* ScFe6Si6 (space group P6/mmm): r2SCAN meta-GGA mean Bader charge (Sc) 1.54 e, mean Bader charge (Fe) -0.04 e, mean Bader charge (Si) -0.22 e
* VPt2Zn (space group I4/mmm): r2SCAN with spin–orbit coupling magnetic anisotropy constant 2.75 MJ/m³, magnetic anisotropy energy 0.99 meV per magnetic atom
* CeGaTe2 (space group P21/m): r2SCAN+rVV10 shifted to the HSE06 gap refractive index at 589 nm (at 21° from c) 4.12, refractive index at 589 nm (at 41° from a) 4.25, refractive index at 589 nm (along b) 5.26
* Mo3Fe2N (space group P4132): r2SCAN meta-GGA mean Bader basin volume (Mo) 13.9 Å³, mean Bader basin volume (Fe) 12.4 Å³, mean Bader basin volume (N) 8.5 Å³
* KTl2YF6 (space group P21/c): r2SCAN meta-GGA field gradient Vzz (K) -1.38 ×10²¹ V/m², field gradient's asymmetry (K) 0.07, quadrupole coupling size (K) 2.01 MHz, highest NQR line (K) 1.01 MHz, field gradient Vzz (Tl) -3.82 ×10²¹ V/m², field gradient's asymmetry (Tl) 0.71
* Pb4LuSb3O13 (space group R3m): r2SCAN meta-GGA electron mass (in the ab plane) 0.37 m_e, electron mass (along c) 0.31 m_e
* C26H34N4O6S2 (space group P-1): r2SCAN+rVV10 distance to the next valence band 0.02 eV
* Zr5Mn4Ga (space group Pmmm): r2SCAN meta-GGA largest spin moment within a sphere 3.70 μB
* K2BC3N3 (space group Fdd2): r2SCAN with spin–orbit coupling valence spin splitting 0.00 meV, conduction spin splitting 0.00 meV
* ZrTiPt (space group Imma): r2SCAN meta-GGA states at the Fermi level per eV per atom of its element (Zr 4d) 0.84, states at the Fermi level per eV per atom of its element (Ti 3d) 0.72, states at the Fermi level per eV per atom of its element (Pt 5d) 0.19
* SrCa4Cu2N4 (space group P4/ncc): r2SCAN meta-GGA electron mass (in the ab plane) 0.75 m_e, electron mass (along c) 1.2 m_e
* MgSnSb (space group Cm): r2SCAN+rVV10 reflectance (450 nm) 47 %, reflectance (550 nm) 39 %, reflectance (633 nm) 38 %, reflectance (650 nm) 39 %